Relaxed structures from a DFT study of one impact of a neutral 50 eV Ar atom on bare Ge(100), with buckled dimers (p(2×2)); incident along the normal, on a line that passes 0.78 Å from Ge 3.0 Å below the top and 1.28 Å from Ge 4.4 Å below the top

They can include metastable forms, forms that only their symmetry keeps from distorting, and reference structures, such as a clean host or a free molecule. Many lattices were held, and may come from another functional. Learned potentials proposed many of the starting structures, and made any amorphous part.

A slab after an impact (112 Ge and 32 H atoms), relaxed in r2SCAN with the first 64 atoms held:
144
Lattice="11.3135 11.3135 0 -11.3135 11.3135 0 0 0 23.7" pbc="T T F"
H -0.855 1.992 2
H 0.855 3.665 2
H -3.683 4.815 2.007
H 1.992 4.802 2
H -1.974 6.498 2.007
H 3.665 6.511 2
H -6.511 7.648 2
H -0.842 7.63 2.007
H 4.802 7.649 2
H -4.802 9.322 2
H 0.842 9.34 2.007
H 6.511 9.322 2
H -9.34 10.472 2.007
H -3.665 10.459 2
H 1.974 10.472 2.007
H 7.648 10.459 2
H -7.63 12.155 2.007
H -1.992 12.168 2
H 3.683 12.155 2.007
H 9.322 12.168 2
H -6.499 13.287 2.007
H -0.855 13.305 2
H 4.815 13.287 2.007
H -4.815 14.997 2.007
H 0.855 14.978 2
H 6.499 14.997 2.007
H -3.683 16.128 2.007
H 1.992 16.115 2
H -1.974 17.812 2.007
H 3.665 17.825 2
H -0.842 18.944 2.007
H 0.842 20.653 2.007
Ge 0 2.828 2.938
Ge -2.828 5.657 2.938
Ge 2.828 5.657 2.938
Ge -5.657 8.485 2.938
Ge 0 8.485 2.938
Ge 5.657 8.485 2.938
Ge -8.485 11.313 2.938
Ge -2.828 11.313 2.938
Ge 2.828 11.313 2.938
Ge 8.485 11.313 2.938
Ge -5.657 14.142 2.938
Ge 0 14.142 2.938
Ge 5.657 14.142 2.938
Ge -2.828 16.97 2.938
Ge 2.828 16.97 2.938
Ge 0 19.799 2.938
Ge 1.414 1.414 4.353
Ge -1.414 4.243 4.353
Ge 4.243 4.243 4.353
Ge -4.243 7.071 4.353
Ge 1.414 7.071 4.353
Ge 7.071 7.071 4.353
Ge -7.071 9.899 4.353
Ge -1.414 9.899 4.353
Ge 4.243 9.899 4.353
Ge 9.899 9.899 4.353
Ge -4.243 12.728 4.353
Ge 1.414 12.728 4.353
Ge 7.071 12.728 4.353
Ge -1.414 15.556 4.353
Ge 4.243 15.556 4.353
Ge 1.414 18.384 4.353
Ge -2.802 2.836 5.703
Ge 0.128 5.561 5.741
Ge 2.855 8.412 5.746
Ge -8.49 8.523 5.711
Ge 5.968 11.001 5.696
Ge 0.024 11.324 5.746
Ge 2.715 2.948 5.771
Ge 5.602 5.671 5.822
Ge -2.839 8.5 5.763
Ge 8.298 8.657 5.751
Ge -5.681 11.337 5.772
Ge 11.253 11.351 5.842
Ge 2.907 14.098 5.778
Ge -2.833 14.168 5.799
Ge -0.07 16.966 5.754
Ge 5.626 16.989 5.787
Ge -1.332 7.028 7.014
Ge 4.515 12.497 7.019
Ge -4.122 4.326 7.112
Ge 3.57 6.432 7.076
Ge 1.512 9.921 7.078
Ge -7.228 12.716 7.129
Ge -4.255 9.928 7.196
Ge -1.365 12.747 7.175
Ge -4.309 15.543 7.244
Ge 1.389 15.514 7.246
Ge -1.616 18.416 7.204
Ge 4.142 18.408 7.177
Ge 1.395 21.158 7.193
Ge 9.71 12.746 7.28
Ge 1.738 4.592 7.404
Ge 6.136 13.788 8.337
Ge 0.396 19.249 8.341
Ge 0.026 8.515 8.358
Ge -2.644 5.661 8.542
Ge 3.099 11.203 8.485
Ge 2.241 17.494 8.464
Ge -5.712 8.471 8.55
Ge -8.523 11.25 8.625
Ge -2.792 11.363 8.584
Ge -5.878 14.16 8.562
Ge 0.067 14.026 8.729
Ge -2.84 16.892 8.786
Ge 8.13 12.139 9.09
Ge 4.069 7.099 9.417
Ge 6 8.718 9.46
Ge -4.16 7.076 9.794
Ge -1.333 9.858 9.883
Ge 1.769 12.621 9.937
Ge -4.279 12.853 9.885
Ge 4.687 15.365 9.883
Ge 1.706 8 10.098
Ge -1.204 15.575 10.147
Ge 4.45 4.553 10.245
Ge -1.261 4.613 10.422
Ge -6.658 9.715 10.482
Ge 4.451 10.425 10.462
Ge 7.33 13.937 10.735
Ge -3.6 18.571 10.716
Ge 0.136 19.556 10.748
Ge 2.181 17.787 10.938
Ge -8.309 11.617 11.025
Ge 5.123 12.82 10.963
Ge -4.594 16.39 11.047
Ge 0.865 10.244 11.055
Ge -4.814 5.146 11.264
Ge 0.512 6.129 11.268
Ge -2.853 8.541 11.279
Ge -3.057 14.441 11.441
Ge -4.507 10.541 11.567
Ge 3.01 5.945 11.738
Ge -9.11 9.291 11.745
Ge 3.045 14.01 11.758
Ge -0.031 17.027 11.864
Ge -7.266 7.684 12.147
Ge 2.709 11.401 12.226
Ge -1.671 18.998 12.338
Ge -4.883 12.878 12.36
Ge -2.668 4.454 12.555
Ge -1.52 6.74 12.607
